Calculated properties

[DFT (PBEsol)] Hf3InO (Cmcm), +1.5% biaxial strain in the (001) plane: DOS within ~0.2 eV of EF = 0.492 states/eV per atom, E_strain = 5.801 meV/atom, mean in-plane normal stress in the tension-positive convention = 3.506 GPa
[DFT (PBEsol)] tetragonal intermetallic TiIr (No. 123), under +1.8% shear between [001] and [100]: DOS within ~0.2 eV of EF = 0.975 states/eV per atom, avg. Fermi velocity vF = 4.325 10⁵ m/s, E_strain = 1.173 meV/atom, shearing stress = 1.434 GPa
[r2SCAN meta-GGA] YTiPt6 (P4/mmm), +3.38% shear strain between [110] and [001]: DOS within ~0.2 eV of EF = 0.458 states/eV per atom, E_strain = 6.343 meV/atom, shearing stress = 3.725 GPa
[DFT (PBEsol)] In2Cu (P-3m1): DOS within ~0.2 eV of EF = 0.375 states/eV per atom